Calculated properties

Calculations on AuCd-type IrMo (-3% strain along the [001] axis, no transverse cell relaxation) with r2SCAN meta-GGA (remark: without LO-TO splitting) yield a top zone-centre optical mode of 249 1/cm.
Calculations on CsClF6 in R-3 (+1.6% biaxial strain parallel to (0001), zero out-of-plane strain) with r2SCAN meta-GGA (remark: without LO-TO splitting) yield a top zone-centre optical mode of 580 1/cm.
Calculations on Na2SbO3F in I4mm with r2SCAN meta-GGA (remark: without LO-TO splitting) yield a top zone-centre optical mode of 775 1/cm.
With r2SCAN meta-GGA, we obtain for Ga2NiZr6 in P-62m (P = 6 GPa) (remark: without LO-TO splitting) a top zone-centre optical mode of 237 1/cm.
Calculations on TiScBa2O6 in Fm-3m with DFT (PBEsol) (remark: without LO-TO splitting) yield a top zone-centre optical mode of 727 1/cm.
Calculations on GaNiAu2 in P4/mmm with DFT (PBEsol) (remark: without LO-TO splitting) yield a top zone-centre optical mode of 201 1/cm.
With HSE06 hybrid DFT, we obtain for LaAgPt2Al2 in Cccm (remark: without LO-TO splitting) a top zone-centre optical mode of 373 1/cm.
With PET-OMat-S (machine-learned potential), we obtain for CdCu2SiS2Te2 in C2 (+2% strain along the [001] axis, no transverse cell relaxation) (remark: without LO-TO splitting) a top zone-centre optical mode of 428 1/cm.
With DFT (PBEsol), we obtain for WVO2 in R-3m (remark: without LO-TO splitting) a top zone-centre optical mode of 607 1/cm.
Calculations on Ga2CuNi in I-4m2 with r2SCAN meta-GGA (remark: without LO-TO splitting) yield a top zone-centre optical mode of 233 1/cm.
With HSE06 hybrid DFT, we obtain for KRb3Ag4Se4 in I4mm (+1.8% shear strain between [001] and [110]) (remark: without LO-TO splitting) a top zone-centre optical mode of 138 1/cm.
With SevenNet-l3i5 (machine-learned potential), we obtain for LaZn2As2 in P-3m1 (remark: without LO-TO splitting) a top zone-centre optical mode of 177 1/cm.